DFT results

SCAN predicts that Ta3VSe10 [Amm2] has a theoretical smallest direct gap of 0.467 eV. LDA gives Mg2ZnO3 [P3m1] (-1.6% biaxial strain in the (0001) plane) a theoretical smallest direct gap of 1.798 eV.